DFT results

crystal  space group  system  theory  remark  work function [eV]
BaRh2Zn  R3m  (11-20) surface, 6.6 Å film  DFT-PBEsol  -  3.3
Ir2PdGa3  P4/mmm  (110) surface, 6.2 Å film  DFT-HSE06  -  4.8
Ni3Cu7  C2/m  (010) surface, 3.5 Å film  DFT-r2SCAN  -  4.9
IrPTi  P-62m  (10-10)-oriented surface, 21.5-Å-thick slab  DFT-PBEsol  -  4.1
ZrMoGe  Pnma  (100) surface, 14.0 Å film  SCAN+rVV10  -  3.1
NbPd2  -  (010) film, thickness ≈ 10 Å, Ag substituted for the outermost Pd  DFT-r2SCAN  -  4.3
As3Y2Zr  I4/mmm  (001)-oriented surface, 16.8-Å-thick slab  DFT-HSE06  -  3.2
In6YZr5  Immm  (001)-oriented surface, 6.7-Å-thick slab  optPBE-vdW  -  4.0
AsSSc2  R-3m  (11-20)-oriented surface, 5.6-Å-thick slab  r²SCAN+D3(BJ)-ATM  -  3.6
Cu2LaP2  I4/mmm  (100)-oriented surface, 5.8-Å-thick slab  DFT-HSE06  -  4.1
B2Co2Gd  I4/mmm  (100)-oriented surface, 8.8-Å-thick slab  DFT-r2SCAN  doubtful  4.3
Cu6TaTi2  P6/mmm  (11-20)-oriented surface, 10.9-Å-thick slab  DFT-r2SCAN  -  4.9
CuPd2Sn4  R-3m  (0001)-oriented surface, 9.0-Å-thick slab  SOGGA  -  4.1
La2MgY  P4mm  (110)-oriented surface, 10.4-Å-thick slab  DFT-PBEsol  -  3.1
Mo2Ru5  R-3m  (11-20)-oriented surface, 6.7-Å-thick slab  DFT (LDA)  -  4.3
CuPd2Ta  P4/mmm  (110)-oriented surface, 10.0-Å-thick slab  DFT-PBEsol  -  4.6
Au2Ba5Sr2  P-3m1  (11-20)-oriented surface, 4.5-Å-thick slab  AM05  -  0.7
CuTa  P4/nmm  (100)-oriented surface, 11.1-Å-thick slab  vdW-DF3-opt1  -  4.4
Co2Fe2Mn3  R-3m  (11-20)-oriented surface, 4.8-Å-thick slab  HISS  doubtful  4.3
CsRh2As2  I4/mmm  (101) surface, 11.5 Å film  DFT-PBEsol  -  4.0
Sc5Sb4S  I4/mmm  (100) surface, 8.1 Å film  DFT-r2SCAN  -  3.9
Al2Co3Ga  P4/mmm  (110)-oriented surface, 8.0-Å-thick slab  DFT (LDA)  -  5.1
V2CGe  P63/mmc  (11-20) surface, 5.9 Å film  DFT-PBEsol  -  4.1
MoTa3W  C2/m  (001)-oriented surface, 11.1-Å-thick slab  DFT-PBEsol  -  4.1
Au2Ga2SnSr  P-3m1  (11-20)-oriented surface, 9.0-Å-thick slab  DFT-r2SCAN  -  3.8
MoSiV2  Ama2  (110)-oriented surface, 5.8-Å-thick slab  DFT-HSE06  -  4.1
CV2  Pbcn  (001)-oriented surface, 10.0-Å-thick slab  TASK  -  2.6
Ba2Bi4Mg2Sc  C2/m  (001)-oriented surface, 21.6-Å-thick slab  DFT-HSE06  -  2.7
C5Ta2Zr3  -  (100) film, ~14 Å thick ({211} of the parent cubic lattice), outermost Ta replaced by Cr  DFT-HSE06  -  5.2
Ga5NiSc6  Cmmm  (010)-oriented surface, 6.9-Å-thick slab  DFT-PBEsol  doubtful: the result may have an error that comes from the set-up or the analysis  4.2
MoS4Ta  Pmma  sheet, layer count 2  DFT-r2SCAN  -  6.1
Se10Ta4W  -  sheet  rMS-RPBEl  -  5.2